Computed values

1. Cu7O4(AsO4)2 (space group P-1): r2SCAN heat of formation -0.91 eV/atom